Simulation summary

Task: estimate the GGA-PBEsol result for HfAg3 (space group P4/nmm).
Answer: mean density of states in a window of roughly ±0.4 eV centred on E_F 0.357 states/eV per atom